Computed values

Calculations on zinc replacing aluminum (Zn_Al) in TiTaAl₂ [P4/mmm] (1 out of 16) with PBEsol yield a N(E) within ~0.4 eV of E_F of 0.627 states/eV per atom.

With r2SCAN+SOC, we obtain for a neutral magnesium vacancy (V_Mg) (next to 1 In and 11 Mg) in Mg₈In [I4/mmm] (supercell of 27 atoms) a N(E) within ~0.4 eV of E_F of 0.397 states/eV per atom.

Calculations on zinc replacing aluminum (Zn_Al) in Ti₃Al [I4/mmm] (1 out of 9) with HSE03 yield a N(E) within ~0.4 eV of E_F of 0.772 states/eV per atom.

Calculations on a neutral bismuth vacancy (V_Bi) (site 1 of 3) in Y₄SbBi₃ [P2/c] (supercell of 32 atoms) with r2SCAN+D3(BJ)-ATM (remark: doubtful: the average over energy may be far from the value at the Fermi level itself, and can even change the other way) yield a N(E) within ~0.4 eV of E_F of 0.212 states/eV per atom.

Calculations on a neutral titanium-on-palladium antisite (Ti_Pd) in Ti₃CoPd₂ [P4/mmm] (supercell of 24 atoms) with AM05 yield a N(E) within ~0.4 eV of E_F of 1.244 states/eV per atom and a maximum local spin moment of 0.002 Bohr magnetons.

With SOGGA, we obtain for Sc substituting for Nb (site 3 of 3) in Nb7Au [P4/mmm] (1 in 28) a N(E) within ~0.4 eV of E_F of 0.878 states/eV per atom.

With HSE12, we obtain for Hf₂Ta₃Ge₄ [P2₁/c] a N(E) within ~0.4 eV of E_F of 0.279 states/eV per atom.

Calculations on gallium replacing silicon (Ga_Si) in YAuSi [P6₃/mmc] (1 out of 8) with PBEsol yield a N(E) within ~0.4 eV of E_F of 0.477 states/eV per atom.

Calculations on F substituting for O (site 8 of 8) in HfNbTi2O8 [Pmm2] (1 in 16) with PBEsol yield a N(E) within ~0.4 eV of E_F of 0.333 states/eV per atom.

Calculations on a neutral molybdenum vacancy (V_Mo) in Ta₄MoCr [P4/mmm] (supercell of 24 atoms) with r2SCAN yield a N(E) within ~0.4 eV of E_F of 0.924 states/eV per atom.

With r2SCAN, we obtain for sodium replacing silicon (Na_Si) in orthorhombic PtSi [Pnma] (1 out of 16) a N(E) within ~0.4 eV of E_F of 0.214 states/eV per atom.

With rSCAN, we obtain for Si₄GeCSn₂ [Pm] a N(E) within ~0.4 eV of E_F of 0.114 states/eV per atom.

Calculations on a neutral sulfur-on-chromium antisite (S_Cr) in CuZnCr₄S₈ [I-4m2] (supercell of 28 atoms) with r2SCAN yield a N(E) within ~0.4 eV of E_F of 0.191 states/eV per atom, a near-E_F spin polarization of 83.67 %, a total spin magnetic moment of the cell of 20 Bohr magnetons and a maximum local spin moment of 3.001 Bohr magnetons.

Calculations on tin replacing gallium (Sn_Ga) in Sr₂RuGa₆ [P-3] (1 out of 18) with r2SCAN yield a N(E) within ~0.4 eV of E_F of 0.399 states/eV per atom.

Calculations on MgZr₂Pt₂ [P4/mbm] with HSE12 yield a N(E) within ~0.4 eV of E_F of 0.497 states/eV per atom.

Calculations on lead replacing tin (Pb_Sn) in NbMoSn₄ [I4/mcm] (1 out of 16) with HSE06 yield a N(E) within ~0.4 eV of E_F of 0.454 states/eV per atom.